[hybrid DFT (HSE06)] m-ZrO2, nearest-neighbor Cl_O–C_O pair, charge 0, spin 1/2, on the O site with 4 Zr at a mean 2.21 Å and the O site with 3 Zr at a mean 2.09 Å, about C1 symmetry, nucleus: Cl with 3 Zr at 2.43 to 2.58 Å, 1 C at 2.49 Å and 3 O at 2.67 to 2.78 Å, part of the defect, 2.49 Å from the atom with the most spin (remark: this charge is never the stable one; the isotropic part lacks core polarization; in a test radical the isotropic part was over 25% off the all-electron value): ³⁵Cl principal hyperfine coupling constant of smallest magnitude = 52.4 MHz, ³⁵Cl HFC tensor principal component (intermediate in magnitude) = 52.6 MHz, ³⁵Cl HFC tensor principal component (largest in magnitude) = 98.4 MHz